With r2SCAN+rVV10, we obtain for Mo₂SSe₂Te in Cm a harmonic mean of the directional hole effective masses of 1.165 m_0.
With rev-vdW-DF2, we obtain for the intermetallic InSn(001) surface in Pmmn (6.7 Å thick film) (remark: doubtful) an electron work function of 4.39 eV.
With r2SCAN+SOC, we obtain for the intermetallic IrRh₃Cu₃(0001) surface in P6₃/m (6.5 Å thick film) an electron work function of 5.10 eV.
Calculations on In₃P₂Sb in Cmc2₁ with HISS+SOC yield a calculated band gap of 0.84 eV.
Calculations on substitutional indium on the aluminum site (4-fold site) in intermetallic Sr₂Pt₄CuAl₃ in P-4m2 (1 out of 12) with DFT-HSE06 yield a mean density of states in a window of roughly ±0.4 eV centred on EF of 0.374 states/eV per atom.
Calculations on substitutional palladium on the copper site (site 1 of 2) in intermetallic YbCu₂ in P6₃/mmc (1 out of 24) with DFT-PBEsol yield an energy of substitution of -1.02 eV.
With DFT-r2SCAN, we obtain for a neutral missing tin atom (4-fold site) in tin indium gold sulfide (Sn₂In₃AuS₈) in R3m (28-atom supercell) an average outward movement of the atoms coordinating the defect site of -0.024 Å and a greatest distance moved by any host atom of 0.314 Å.
With EV93, we obtain for a (100) slab of cadmium tin selenide (Cd₄SnSe₅) in I4/mmm (4.0 Å thick film) a valence band maximum below the vacuum level of 4.87 eV.
Calculations on a neutral Zn vacancy (site 1 of 6) in HgZn3S4 in Pm (32-atom cell) with DFT-PBEsol yield a calculated maximum bandgap in the neighbourhood of the Fermi energy of 1.175 eV and a calculated electronic gap between occupied and empty levels of 0.000 eV.
Calculations on Sr₂Ag₂NiO₂Se₂ in I4/mmm with CHGNet 0.3.0 (machine-learned potential) yield a V/N of 18.8 Å³/atom.
Calculations on a (100) slab of potassium lithium zinc telluride (KLiZnTe₂) in C2/m (12.0 Å thick film) with optB86b-vdW yield a valence band maximum below the vacuum level of 4.29 eV.
With HISS, we obtain for the (101) surface of K2MnCl4Br2 in I4/mmm (17.0 Å film) a maximum local spin moment of 3.469 μB.
With HISS, we obtain for the (10-10) surface of BaPdO3 in P63mc (19.6 Å film) a calculated band gap of 4.10 eV.
With DFT-r2SCAN, we obtain for intermetallic MoIr₂Rh₄Ga in P4/mmm a calculated band gap of 0.00 eV.
Calculations on substitutional cobalt on the iridium site in CsCl-type IrAl (1 out of 16) with DFT-r2SCAN yield a lattice parameter a of 2.988 Å, a ⟨dNN⟩ (dopant site, 8-fold coordination) of 2.530 Å and a relative change in volume per atom of -0.700 %.
Calculations on the intermetallic TaPt(110) surface in Cmcm (10.8 Å thick film) with DFT-r2SCAN yield a mean NN distance of 2.653 Å, a slab thickness between the outermost nuclei of 9.636 Å and a minimum atomic pair distance r_min of 2.614 Å.
Calculations on a neutral missing sulfur atom (next to 2 Cr and 1 Ta) in tantalum chromium sulfide (Ta₂CrS₆) in C2/m (36-atom supercell) with DFT-HSE06 yield a mean density of states in a window of roughly ±0.4 eV centred on EF of 0.169 states/eV per atom, a spin polarisation near the Fermi level of -15.59 %, a cell spin magnetic moment of 10.93 μB and a maximum local spin moment of 3.187 μB.
With DFT-HSE06, we obtain for a (101) slab of zirconium aluminum arsenide (Zr₄AlAs) in P4/mcc (4.2 Å thick film) a mean density of states in a window of roughly ±0.2 eV centred on EF of 0.834 states/eV per atom.
Calculations on a neutral silicon antisite on the magnesium site in magnesium rhodium silicide (MgRh₂Si) in Fm-3m (32-atom supercell) with DFT-HSE06 yield a mean density of states in a window of roughly ±0.4 eV centred on EF of 0.382 states/eV per atom.
With EAM (force field), we obtain for the intermetallic Ag₃Cu₇(110) surface in P4/mmm (6.0 Å thick film) a surface formation energy of 1.14 J/m^2.
With DFT-PBEsol, we obtain for substitutional arsenic on the silicon site in thortveitite-type Sc₂Si₂O₇ (1 out of 8) an energy of substitution of 6.77 eV.
With DFT-r2SCAN, we obtain for the (100) surface of VAlO3 in P21/m (9.8 Å film) (remark: not the ground state) a surface formation energy of 1.58 J/m^2.
With HISS, we obtain for erbium iron silicide (ErFe₂Si₂) in I4/mmm a mean density of states in a window of roughly ±0.2 eV centred on EF of 0.202 states/eV per atom, a spin polarisation near the Fermi level of -3.40 % and a maximum local spin moment of 2.982 μB.
With DFT-r2SCAN, we obtain for a neutral La vacancy (12-fold site) in LaAuAl in Imm2 (24-atom cell) a mean density of states in a window of roughly ±0.4 eV centred on EF of 0.586 states/eV per atom.
With MACE-MPA-0 (machine-learned potential), we obtain for Ga₄SiO₈ in C2/m a formation energy of -2.17 eV/atom.
With N12, we obtain for the (001) surface of Y3Sc2 in C2/c (4.1 Å film) (remark: doubtful: it includes the strain energy of another functional's geometry) a surface formation energy of 1.40 J/m^2.
Calculations on a (100) slab of yttrium zirconium arsenide (YZrAs) in P4/nmm (8.1 Å thick film) with DFT-PBEsol yield a surface formation energy of 1.56 J/m^2.
With DFT-PBEsol, we obtain for the intermetallic RhAl₃(11-20) surface in P6₃/mmc (4.3 Å thick film) an electron work function of 4.65 eV.
Calculations on substitutional gallium on the iridium site in A15 Mo₃Ir (1 out of 8) with WC yield a mean density of states in a window of roughly ±0.4 eV centred on EF of 1.003 states/eV per atom.
With optB88-vdW, we obtain for a (10-10) slab of zirconium copper telluride (Zr₆CuTe₂) in P-62m (6.6 Å thick film) (remark: doubtful: it includes the strain energy of another functional's geometry) a surface formation energy of 1.31 J/m^2.
Calculations on a neutral missing gallium atom (4-fold site) in barium gallium aluminum germanide (Ba₂Ga₃Al₄Ge) in P-4m2 (pure-element reservoirs, 40-atom supercell) with optB88-vdW (remark: doubtful: it includes the strain energy of another functional's geometry) yield an E_f of 0.99 eV.
With r2SCAN+D4, we obtain for intermetallic Ag₂Cu₇Al₃ in Imm2 a mean density of states in a window of roughly ±0.4 eV centred on EF of 0.274 states/eV per atom.